DFT results

rutile TiO₂/SiO₂ (101) superlattice, layer thicknesses of 2 and 2 cation planes, stress-free P21/c structure, axes labeled as in ideal rutile by PBEsol on r2SCAN+rVV10 geometries (remark: not checked against measurements) -> mean Born effective charge Z*aa of Ti 5.26 e, mean titanium dynamical effective charge along the b axis 5.86 e, avg. Ti Born effective charge (BEC, cc component) 5.53 e, mean Born effective charge Z*aa of Si 4.18 e, mean silicon dynamical effective charge along the b axis 4.05 e, avg. Si Born effective charge (BEC, cc component) 5.20 e
amorphous oxide with a metal composition of In:Ga:Zn = 2:3:1, O atom (bonded to 2 In and 1 Ga; 3.16 Å from the defect) (the higher in coupling of 2 such) at interstitial H (charge +1; as a hydroxyl; nearest metals In at 2.7 Å, In at 2.8 Å, In at 2.9 Å, In at 2.9 Å and In at 3.0 Å) by LAK on r2SCAN geometries (remark: such values missed their lab check; a learned potential made the glass) -> electric quadrupole coupling constant C_Q of the O-17 nucleus 5.84 MHz
CH3CH(CH3)NC(CH3)NC(CH3)CH3 adsorbed on Ni-terminated δ-Ni2Si(100) (axes b < a < c) by rev-vdW-DF2 -> shortest adsorbate-to-substrate C–Ni bond distance 2.04 angstrom, shortest adsorbate-to-substrate N–Ni bond distance 1.90 angstrom, longest C-C bond length in the adsorbate 1.53 angstrom, longest intra-adsorbate C-N bond length 1.49 angstrom
gallium nitride, Mn(Ga) defect, charge 0, spin 2, about C3v symmetry, nucleus: Ga with 4 N at 1.93 to 1.96 Å, 3.19 Å from the atom with the most spin, mean of 6 alike by HSE06 hybrid DFT (remark: the isotropic part lacks core polarization) -> A_iso(⁶⁹Ga) 12.8 MHz, axial hyperfine coupling constant b of ⁶⁹Ga (with A∥ = a + 2b) 0.89 MHz
the reaction SiClI3* → SiI3* + Cl* on Si-terminated MnP-type RhSi(011) (axes b < a < c) by harmonic transition-state theory on RPBE//rev-vdW-DF2 (remark: the path may rise further; only an estimate, as no saddle converged; a reactant or product has no intact minimum) -> log10 of the reaction probability per gas-surface collision at 300 °C -9.0
YAG (YAG), As(O) defect by HSE06 hybrid DFT (remark: an unsure finite-size correction; the host's gap may be too narrow; not checked against measurements) -> (+3/+5) defect level above the top of the valence band 2.29 eV, (+3/+5) defect level below the bottom of the conduction band 4.01 eV
silicon, Crᵢ-C(Si), energetically preferred configuration in each charge state by DD-r2SCAN (remark: the pair may not be bound) -> lowest eigenvalue of the elastic dipole tensor in charge state +1, with the Fermi level at the VBM (positive for lattice expansion) -11.5 eV, intermediate principal value of the elastic dipole tensor (positive = expansive) for charge state +1, Fermi level at the VBM -8.7 eV, largest eigenvalue of the defect force-dipole tensor at charge +1, with the Fermi level at the valence band edge (positive when the defect expands the lattice) -7.0 eV
gallium-doped Hf₀.₅Zr₀.₅O₂ in the polar Pca2_1 phase, Ga on 6.25% of cation sites with compensating V_O on 1.56% of O sites, (001) film, in-plane biaxial strain -1%, a single quasi-random Hf₁₅Zr₁₅Ga₂O₆₃ configuration by DFT-LDA (remark: not checked against measurements) -> mean static k value at fixed strain 24.0, out-of-plane static relative permittivity of the film, strain-clamped 27.7, one third of the trace of the optical dielectric tensor 5.27, ε11^S (static, a = long axis) 19.9, clamped static relative permittivity along b 24.3, static k value along the polar c axis at fixed strain 27.7
bare Cu(100), ordered monolayer of the phosphonic acid C10H6F17O3P (R-PO(OH)2 → RPO3* + H2, R = 1H,1H,2H,2H-perfluorodecyl), 3.16 molecules per nm², 1 per cell by rev-vdW-DF2 (remark: this kind of calculation missed its lab check; such tilts were far too large) -> angle between the chain axis and the surface normal 43 degrees
extra Cu atom in organosilicate glass (SiCOH), CH₂ bridge fraction 25%, q = 0, mean over supercells by r2SCAN+rVV10 on r2SCAN geometries (remark: not checked against measurements; the glass is a bond-switching model; a saddle is unconfirmed) -> overall barrier to travel 10 Å from the most stable position 0.95 eV
barium-doped ZrO₂ in the polar Pca2_1 phase, Ba on 3.12% of cation sites with compensating V_O on 1.56% of O sites, film orientation (001), biaxial strain +2%, alloy model: one Zr₃₁BaO₆₃ SQS, domain state: single, tensor axes: 1 = long axis, 3 = P direction from the fluorite reference by r2SCAN+rVV10 (remark: not checked against measurements) -> clamped-film piezoelectric coefficient d33,f along the film normal -6.75 pm/V
the reaction BHN(CH3)2* → BN(CH3)2* + H* on Mo(321) by harmonic transition-state theory on r2SCAN+rVV10//rev-vdW-DF2 (remark: the same calculation in rev-vdW-DF2 missed its lab check on barriers) -> log10 of the forward rate constant in s⁻¹ at 200 °C 12.0, log10 of the forward rate constant in s⁻¹ at 300 °C 12.2, log10 of the forward rate constant in s⁻¹ at 400 °C 12.3, log10 of the site-normalized backward rate constant in s⁻¹ at unit coverages, 300 °C 8.0
amorphous SiO₂ with a methylated surface, used as a model of SiOCH, having 2.8 Si-CH₃ and 1.4 OH per square nanometer, reaction O-[C5H13O2Si]* + MoO2Cl2 → O-MoO2Cl* + [C5H13O2Si]Cl at a full inhibitor layer of trimethoxy(propyl)silane (bound by Si(nPr)(OMe)3 + H* → SiC5H13O2* + CH4O; 0.7 per nm²), surface cell area 1.45 nm² by r2SCAN+rVV10 (remark: not checked against measurements; one patch of a glass that a learned potential made; the slab may have a lower form) -> ΔE‡ relative to the separated reactants 0.78 eV, activation barrier relative to the adsorbed state 1.36 eV, adsorbed-product state energy with respect to the isolated reactants -0.10 eV, reaction energy including product desorption, relative to the separated reactants 0.64 eV
InGaZnO₄ in the amorphous state, O atom (neighbours Ga at 1.83 Å (which has 4 O), Zn at 1.93 Å (4 O), Zn at 1.98 Å (5 O); 3.64 Å from the defect) at an O vacancy holding one H (charge -1; as H on metal; the missing O was bonded to 1 In, 1 Ga and 1 Zn; nearest metals Ga at 1.4 Å, In at 1.7 Å, Zn at 2.2 Å, Zn at 3.3 Å and In at 3.5 Å) by r2SCAN meta-GGA (remark: such values missed their lab check; a learned potential made the glass; metals trap two of the electrons, and in HSE06 such forms are almost never as stable as charge +1) -> electric quadrupole coupling constant C_Q of the O-17 nucleus 4.47 MHz, asymmetry parameter η of the electric field gradient tensor 0.36
[Ca(H₂O)₉]²⁺ + C₃H₂O₄²⁻ = [Ca(C₃H₂O₄)(H₂O)₇] + 2 H₂O (aqueous), ligand, in any protonation state: malonate by r2SCAN-D4/SMD//B3LYP-D4 with no outer waters (remark: the same calculation in ωB97M-V/SMD missed its lab check; the method's mean absolute error on like measurements is 8.8 log units) -> log10 of the stability constant at 25 °C 11.2
rutile TiO2 with 1 Al for Ti and 1 Ta for Ti in 8 formula units, lowest arrangement found, (101) film clamped to the lattice of RuO2, space group P1, the ideal rutile cell's axes by DFT (PBEsol) (remark: not checked against measurements; for one orientation of the dopants) -> unit cell parameter a 4.611 angstrom, unit-cell dimension b 4.466 angstrom, lattice constant c 2.961 angstrom, volume per formula unit 30.49 Å3, maximum absolute deviation of the lattice angles α, β, γ from 90° 1.1 degrees
reaction Ti(cyclo[CCHCHCHCH])(N(CH3)2)3* → Ti(N(CH3)2)3* + cyclo[CCHCHCHCH]* on Si-terminated C49-TiSi2(021) (axes a < c < b) by optB88-vdW//rev-vdW-DF2 (remark: the same calculation in rev-vdW-DF2 missed its lab check) -> activation energy from the adsorbed reactant 0.90 eV
atomic Co adsorbed on Si-terminated CoSi2(111) precovered with 16.1 Si per nm², supercell area of 1.12 nm² by optB88-vdW//rev-vdW-DF2 (remark: the same calculation in rev-vdW-DF2 missed its lab check on clean surfaces) -> formation energy relative to Co(s) 0.53 eV, ΔE_ads relative to the clean surface (positive = weaker adsorption) 0.74 eV
the reaction CCHOH* + O* → CCHO* + OH* on Ru(0001) by rev-vdW-DF2 (remark: this method missed its lab check; the top lies below the separated reactants or products) -> activation barrier with respect to the separately adsorbed reactants 0.43 eV
tungsten carbide in P6̄m2, freestanding NW (wire axis ∥ [101̄0], D = 0.83 nm), 26-atom W₁₃C₁₃ repeat unit by r2SCAN meta-GGA -> fraction of bulk bonds broken in the ideal cut (bond cutoff 2.64 Å) 27 %, undercoordinated atom fraction (as cut, before relaxation) 69 %
amorphous oxide with a metal composition of In:Ga:Zn = 2:1:1, In atom (neighbours O at 2.08, 2.08, 2.18, 2.18 and 2.55 Å; nearest metal Zn at 3.18 Å; 4.01 Å from the defect) at an O vacancy (charge +1; the missing O was bonded to 3 In and 1 Ga; nearest metals In at 1.9 Å, In at 2.0 Å, Ga at 2.4 Å, In at 2.8 Å and Zn at 3.3 Å) by r2SCAN meta-GGA (remark: a learned potential made the glass; it may ionize in a larger cell; this form is never the stable one in HSE06) -> integrated s spin density within the atom's PAW sphere 0.003 electrons, p contribution to the atom's net spin in its projector augmented-wave (PAW) sphere 0.001 electrons, d component of the site-projected spin magnetisation (PAW sphere) 0.000 electrons
interstitial O in amorphous In-Ga oxide (In:Ga = 2:1), at a site where it rests at charge 0 as a peroxide ion, with O bonded to Ga at 1.90 Å, In at 2.28 Å, and O bonded to Ga at 1.89 Å, In at 2.48 Å, Fermi level at the conduction band minimum, against ½O2 by HSE06 hybrid DFT (remark: a learned potential made the glass; not checked against measurements, and a related check on crystals missed; one site in one model) -> defect formation energy E^f[X^q] for q = 0 0.82 eV, defect formation energy E^f[X^q] for q = -2 -0.49 eV
gaseous CoCl2, name: cobalt dichloride by ωB97M-V//ωB97X-D3(BJ) -> proportion of Co 3d character in the vertically ionised molecular orbital 71 %, proportion of Co 4s character in the vertically ionised molecular orbital 20 %, proportion of Cl 3p character in the vertically ionised molecular orbital 9 %, root-mean-square orbital radius r_rms of the electron removed by vertical ionization 1.1 angstrom
HfSiO4 in I41/amd, B on Si's site, in its lowest form at each charge by HSE06 hybrid DFT (remark: the supercell may bias an open shell's anisotropy; not checked against measurements) -> biaxial strain coefficient of the formation energy, (001) plane, tensile strain positive, charge state q = 0 45 meV/%, lowest slope of formation energy vs. tensile strain among defect orientations, uniaxial stress along [100], charge 0 -12 meV/%, dE_f/dε for uniaxial stress ∥ [100] (ε > 0 in tension, q = 0, max. over orientations) 55 meV/%
cleavage of SiFCH₃* into CH₃* and SiF* on IrSi(011) terminated by Si (axis convention b < a < c) by rev-vdW-DF2 -> length of the breaking C-Si bond in the transition state 2.19 angstrom, TS imaginary mode frequency with a frozen slab (absolute value) 212 cm^-1, total net Bader charge of the adsorbed species in the TS geometry 0.47 e, zero-point energy contribution to the forward activation barrier -0.05 eV
a rearranged form of fluorinated wurtzite ZnO(10-10), with F, after replacing 4.5 O per nm² by 2 F each, 1.34 nm² cell by r2SCAN+rVV10 (remark: a rebuilt layer, which a real surface needn't reach; from a provisional projection) -> mean ICOHP per F–Zn bond, added F with 2 Zn neighbours -1.70 eV, ⟨ICOBI⟩(F–Zn), added F, CN_Zn = 2 0.19
transfer of an N,N'-diisopropylacetamidinato ligand from Al(iPr-amd)(C₂H₅)₂* to the Al/Ni-terminated NiAl(110) surface, leaving Al(C₂H₅)₂*, iPr-amd: N,N'-diisopropylacetamidinate by harmonic transition-state theory on RPBE//rev-vdW-DF2 (remark: a much lower path may exist; DFT didn't follow the whole path) -> log10 of the site-normalized backward rate constant in s⁻¹ at unit coverages, 300 °C -6.3, log10 of the reaction probability per gas-surface collision at 300 °C -32.9
two-atom system of uncharged O and Re in free space, CM-frame energies, classical scattering off the repulsive wall of the lowest electronic state found by scalar-relativistic r2SCAN (remark: not checked against measurements) -> σm at 100 eV 2.71 Å², σm at 300 eV 1.73 Å², σm at 1000 eV 0.923 Å², σm at 3000 eV 0.450 Å²
Sn_ads on free-standing monolayer puckered SnSe by r2SCAN+rVV10 with spin–orbit coupling (remark: such values missed their lab check) -> (-1/0) defect level above the top of the valence band 1.16 eV, (-1/0) defect level below the bottom of the conduction band 0.14 eV, absolute (0/-1) transition level (vacuum level = 0) -3.49 eV
a Ga dangling bond (backed by three N) near the interface of SiO2 on the polar faces of GaN, 0.7 Å into the GaN from interface 1, the Ga face, (0001), of GaN against SiO2, total charge 0, reaction: among the atoms of Ga• + HCl, a step that breaks O-H and forms Ga-Cl by HISS (remark: one path at one site in one model; a more direct path may be much lower; an end point may not be fully relaxed; the end is hardly a minimum; the products have a lower arrangement; no saddle lies above both ends; not checked against measurements) -> reverse barrier 0.00 eV
SiH₃CH₂CHCH₂ on the silicon-terminated PtSi(011) surface, Miller index referred to axes b < a < c by rev-vdW-DF2 -> ΔZPE_ads 0.04 eV, total net Bader charge summed over the adsorbate atoms -1.12 e, Δφ on adsorption at 1.58 nm² per adsorbate -0.38 eV, highest harmonic wavenumber of the adsorbate 2986 cm^-1
amorphous In-Ga oxide (In:Ga = 1:1), O atom (bonded to 1 In and 2 Ga; to 2 In and 1 Ga without the defect; 2.98 Å from the defect) at an O vacancy holding one H (charge +1; as H on metal; the missing O was bonded to 1 In and 2 Ga; nearest metals Ga at 1.8 Å, Ga at 2.2 Å, In at 2.5 Å, Ga at 2.8 Å and In at 3.6 Å) by r2SCAN meta-GGA (remark: such values missed their lab check; a learned potential made the glass) -> electric quadrupole coupling constant C_Q of the O-17 nucleus 4.39 MHz, asymmetry parameter η of the electric field gradient tensor 0.25